Computed values

BaSr2SiO5 (space group Fmmm)
functional: optB88-vdW
remark: doubtful: it includes the strain energy of another functional's geometry
ΔE_mix vs. I4/mcm Ba3SiO5 and I4/mcm Sr3SiO5: 43.38 meV atom⁻¹